DFT results

iridium monosilicide (Pnma), V_Ir–H complex, H coordinated by 1 Ir and 1 Si, vacancy formation energy included, H referenced to H2 gas and removed Ir to elemental Ir by r2SCAN (remark: not checked against measurements) → solution energy (without zero-point energy) 1.75 eV, solution energy (with zero-point energy) 1.81 eV
HfO2 (polar orthorhombic, No. 29) doped with Y and Ta on 6.25% and 6.25% of the cation sites respectively, coherently strained (001) film, +2% biaxial, disorder represented by one Hf28Y2Ta2O64 quasirandom cell, single ferroelectric domain, 1-axis long, 3-axis parallel to the fluorite-referenced polarization by r2SCAN+rVV10 (remark: not checked against measurements) → piezoelectric constant e33 -2.13 C/m², piezoelectric constant e31 -3.14 C/m², piezoelectric constant e32 -1.88 C/m², piezoelectric constant e15 -0.59 C/m², piezoelectric constant e24 0.45 C/m²
the reaction SiH3SiHSiH3* → SiH3SiH* + SiH3* on Mo/Si-terminated tetragonal MoSi2(110) by harmonic transition-state theory on optB88-vdW//rev-vdW-DF2 (remark: the same calculation in rev-vdW-DF2 missed its lab check on barriers) → log10 of the backward rate constant in s⁻¹ (300 °C, per site at unit coverages) 8.9
fluorine ingress at the Al/Rh-terminated (110) face of RhAl, 1.3 F atoms/nm², from its most stable site on the surface to that 2.15 to 4.3 Å deep by r2SCAN+rVV10 on rescaled rev-vdW-DF2 geometries (remark: not checked against measurements; has an imaginary mode, so a lower structure may lie near) → overall barrier (without zero-point energy) 5.15 eV